First-principles data

Compound	Case	Theory	Remark	Result
B on Ti's site in amorphous TiB2	mean over sites	r²SCAN	a learned potential made the glass	Bader charge on the B atom -0.40 e; B Bader volume 9.2 Å^3; magnetic moment of the boron atom, m(B) 0 μ_B; distance from B to its nearest neighbor 1.71 Å
amorphous In-Ga-Zn oxide (In:Ga:Zn = 1:1:2)	O atom (bonded to 2 In and 2 Zn; 3.13 Å from the defect) at an O vacancy (charge +2; the missing O was bonded to 1 Ga and 3 Zn; nearest metals Zn at 2.2 Å, Zn at 2.3 Å, Zn at 2.3 Å, Ga at 2.7 Å and Zn at 3.2 Å)	HSE06 on r2SCAN geometries	such values missed their lab check; a learned potential made the glass	¹⁷O quadrupolar coupling constant C_Q 2.21 MHz